Calculated properties

CoSn(PO4)2 (space group P21/m)
functional: r²SCAN+U shifted to the HSE06 gap
refractive index at 589 nm (along b): 1.74
refractive index at 589 nm (at 29° from a): 1.74
refractive index at 589 nm (at 28° from c): 1.76